In the lab, Pt2Si (I4/mmm) shows a density of 15.196 g/cm³ (α, ZrH2 type, at 34 at.% Si, X-ray density). At the DFT (r2SCAN) level, tetragonal Pt₂Si shows a density of 14.99 g/cm³, a cohesive energy of 6.11 eV/atom and a states at Fermi level of 0.23 per eV per atom.

At the DFT (r2SCAN) level, Y₄IrCu₃ (space group Pmm2) shows a density of 7.12 g/cm³, an energy above competing phases of 9 meV/atom, a cohesive energy of 4.84 eV/atom and a states at Fermi level of 0.65 per eV per atom.

At the r2SCAN+rVV10 level, Ca2CuO2Cl2 (space group I4/mmm) shows a density of 3.72 g/cm³, an energy above competing phases of -3 meV/atom and a cohesive energy of 4.82 eV/atom.

At the DFT (r2SCAN) level, BaNiSn₃ (space group I4mm) shows a density of 7.16 g/cm³, an energy above competing phases of 10 meV/atom, a cohesive energy of 3.75 eV/atom and a states at Fermi level of 0.38 per eV per atom.

At the optB86b-vdW level, Li₂CuP (space group P6₃/mmc) shows a density of 3.36 g/cm³, an energy above competing phases of -50 meV/atom and a states at Fermi level of 0.09 per eV per atom.

According to r2SCAN+rVV10, Zn₂SiSe₄ (space group I4̄2m) has a density of 4.79 g/cm³, an energy above competing phases of 5 meV/atom and a cohesive energy of 3.40 eV/atom.

According to r2SCAN+rVV10, Tl₂CaSe₂ (space group R3̄m) has a density of 6.80 g/cm³, an energy above competing phases of 19 meV/atom and a cohesive energy of 3.63 eV/atom.

At the DFT (r2SCAN) level, Mn₃Os₁₃ (space group Amm2) shows a density of 19.72 g/cm³, an energy above competing phases of 135 meV/atom, a cohesive energy of 7.11 eV/atom and a states at Fermi level of 0.67 per eV per atom.

According to DFT (r2SCAN), Na₂BaSi₄ (space group Ima2) has a density of 2.67 g/cm³, an energy above competing phases of -5 meV/atom and a cohesive energy of 3.51 eV/atom.

According to hybrid DFT (HSE06), Ca₇MnV₈O₁₆ (space group C2) has a density of 4.55 g/cm³ and an energy above competing phases of 32 meV/atom.

At the DFT (r2SCAN) level, Y₃₁NbAg₃₂ (space group Im3̄m) (spin-paired calculation) shows a density of 6.92 g/cm³, a cohesive energy of 3.82 eV/atom and a states at Fermi level of 0.593 per eV per atom.

At the DFT (r2SCAN) level, Pd₅Te₂ (space group C2/m) shows a density of 10.67 g/cm³, an energy above competing phases of 32 meV/atom, a cohesive energy of 3.85 eV/atom and a states at Fermi level of 0.53 per eV per atom.